Simulation summary

- Pu(SeO3)2 [P21/c]: r2SCAN constant-volume specific heat capacity at 298 K 0.347 J/g·K
- chalcopyrite magnesium silicon phosphide: r2SCAN constant-volume specific heat capacity at 298 K 0.723 J/g·K
- rhombohedral W$_3$Sc$_2$Ba$_6$O$_{18}$ [R$\bar{3}$m]: r2SCAN constant-volume specific heat capacity at 298 K 0.331 J/g·K
- monoclinic Sn$_2$ZnF$_6$ [P2$_1$/c]: r2SCAN constant-volume specific heat capacity at 298 K 0.478 J/g·K
- orthorhombic InLiF$_4$ [Pbcn]: r2SCAN constant-volume specific heat capacity at 298 K 0.631 J/g·K
- orthorhombic SrB$_5$O$_7$F$_3$ [Cmc2$_1$]: r2SCAN constant-volume specific heat capacity at 298 K 0.707 J/g·K
- CaAl2As2O7 [R32]: r2SCAN constant-volume specific heat capacity at 298 K 0.602 J/g·K
- Sr2Ag2ZrS5 [C2/m]: r2SCAN constant-volume specific heat capacity at 298 K 0.365 J/g·K
- orthorhombic CuBi$_2$CsS$_4$ [Cmc2$_1$]: r2SCAN+rVV10 constant-volume specific heat capacity at 298 K 0.256 J/g·K
- orthorhombic ZrGeTe$_4$ [Cmc2$_1$]: r2SCAN+rVV10 constant-volume specific heat capacity at 298 K 0.214 J/g·K
- orthorhombic Nd$_2$LiHO$_3$ [Immm]: r2SCAN constant-volume specific heat capacity at 298 K 0.368 J/g·K
- triclinic InAu$_2$SbSe$_4$ [P1]: r2SCAN+rVV10 constant-volume specific heat capacity at 298 K 0.203 J/g·K
- tetragonal Sm$_4$Si$_2$O$_7$S$_3$ [I4$_1$/amd]: r2SCAN constant-volume specific heat capacity at 298 K 0.351 J/g·K
- orthorhombic indium(I) iodide [Cmcm]: r2SCAN+rVV10 constant-volume specific heat capacity at 298 K 0.205 J/g·K
- La3BeInS7 [P63]: r2SCAN constant-volume specific heat capacity at 298 K 0.356 J/g·K
- kieserite-type NiSeO$_4$·H$_2$O: r2SCAN+U constant-volume specific heat capacity at 298 K 0.623 J/g·K
- sarcopside Fe3(PO4)2 [P21/c]: r2SCAN+U constant-volume specific heat capacity at 298 K 0.619 J/g·K
- orthorhombic strontium tetraborate [Pmn2$_1$]: r2SCAN constant-volume specific heat capacity at 298 K 0.628 J/g·K
- hexagonal GaFeTb$_3$S$_7$ [P6$_3$]: r2SCAN constant-volume specific heat capacity at 298 K 0.332 J/g·K
- tetragonal V$_2$ScYO$_8$ [I$\bar{4}$m2]: r2SCAN constant-volume specific heat capacity at 298 K 0.606 J/g·K
- NbOI3 [C2]: r2SCAN+rVV10 constant-volume specific heat capacity at 298 K 0.233 J/g·K
- monoclinic C$_6$H$_2$NF$_5$ [Cc]: r2SCAN+rVV10 constant-volume specific heat capacity at 298 K 0.994 J/g·K
- tetragonal Bi$_5$Co$_5$Nb$_4$ [I$\bar{4}$]: r2SCAN constant-volume specific heat capacity at 298 K 0.191 J/g·K
- tetragonal Cu$_2$Y$_2$O$_2$SeS [P4mm]: r2SCAN constant-volume specific heat capacity at 298 K 0.393 J/g·K